Computed values

[PBEsol] AlBN2 in Pmc21, at 2 GPa (remark: without LO-TO splitting): highest zone-center phonon = 1015 cm⁻¹
[r2SCAN] NiPt3Al in Cm: volume = 14.0 Å³ per atom